Calculated properties

When Ir growth on Ir(211) by thermal ALD with alternating pulses of Ir(Cp)(COD) and O2 (doses: 10 Pa for 2 s then 100 Pa for 10 s, with 5 s purges, cod: 1,5-cyclooctadiene) is calculated with a mean-field microkinetic model on r2SCAN+rVV10//rev-vdW-DF2 (worse than guessing on published processes) (remark: this model missed its lab check; every site acts as a step edge in the model; the precursor already loosens a ligand as it lands; the model has no sink for the precursor's carbon, so any that stays limits growth; crowding rests on a rough rule; no growth of Ir, with solid C favoured; that may be false, as this functional puts deposition too far uphill), the net number of Ir atoms deposited per unit area per cycle at 100 °C is 0.00 atoms/nm².